| Formula | Space group | Case | Theory | Remark | Result |
|---|---|---|---|---|---|
| SrCo2Al3 | P6/mmm | - | SevenNet-l3i5 (machine-learned potential) | - | lowest optical phonon at the zone centre (negative if imaginary) 90.87 cm⁻¹ |
| triclinic Br1 I1 Nb1 S2 | P-1 | - | HSE06+D3(BJ) | - | lowest optical phonon at the zone centre (negative if imaginary) 69.43 cm⁻¹ |
| trigonal C1 Si5 | P3m1 | - | PET-OMAD-S (machine-learned potential) | - | lowest optical phonon at the zone centre (negative if imaginary) 93.88 cm⁻¹ |
| orthorhombic Ba2 O3 Sr1 | Cmcm | pressure: 6 GPa | DFT-r2SCAN | - | lowest optical phonon at the zone centre (negative if imaginary) 97.95 cm⁻¹; mean electronic relative permittivity 4.143; long-wavelength refractive index (mean over directions) 2.035 |
| orthorhombic Cs3 O2 S2 Ta1 | Imm2 | pressure: 0.5 GPa | DFT-PBEsol | - | lowest optical phonon at the zone centre (negative if imaginary) -48.48 cm⁻¹; mean electronic relative permittivity 3.210; long-wavelength refractive index (mean over directions) 1.792 |
| orthorhombic Ge3 Pb1 Ti8 | Imm2 | - | DFT-PBEsol | - | lowest optical phonon at the zone centre (negative if imaginary) 90.36 cm⁻¹ |
| monoclinic Au1 Na1 S3 | C2/c | - | PET-OMat-S (machine-learned potential) | - | lowest optical phonon at the zone centre (negative if imaginary) -29.07 cm⁻¹ |
| cubic In1 N1 Ti3 | Pm-3m | - | DFT-r2SCAN | - | lowest optical phonon at the zone centre (negative if imaginary) 171.6 cm⁻¹ |
| monoclinic Nb4 W1 | C2/m | - | DFT-r2SCAN | - | lowest optical phonon at the zone centre (negative if imaginary) 108.8 cm⁻¹ |
| orthorhombic Bi1 Ca2 Sb2 | Immm | - | DFT-r2SCAN | - | lowest optical phonon at the zone centre (negative if imaginary) 55.79 cm⁻¹ |
| hexagonal S2 Se2 Ti1 W1 | P-6m2 | - | HSE06+D3(BJ) | - | lowest optical phonon at the zone centre (negative if imaginary) 30.42 cm⁻¹ |
| monoclinic Cl3 Sn1 | C2/m | pressure: 2 GPa | rVV10 | doubtful: the cells may differ in a second way, such as a distortion that only some of them made, so their differences needn't come from the stated change | lowest optical phonon at the zone centre (negative if imaginary) 20.06 cm⁻¹ |
| tetragonal lead diselenide | I4/mcm | - | optB88-vdW | - | lowest optical phonon at the zone centre (negative if imaginary) -29.42 cm⁻¹ |
| Pt2Mo-type VNi2 | Immm | -2.4% biaxial strain in the (001) plane | DFT-HSE06 | - | lowest optical phonon at the zone centre (negative if imaginary) 199.9 cm⁻¹ |
| In2Al3As3Bi2 | Imm2 | on the lattice of In2Al3As3Sb2 | SevenNet-0 (machine-learned potential) | - | lowest optical phonon at the zone centre (negative if imaginary) 24.57 cm⁻¹ |
| MgYIr4 | F-43m | - | DFT-PBEsol | - | lowest optical phonon at the zone centre (negative if imaginary) 41.79 cm⁻¹ |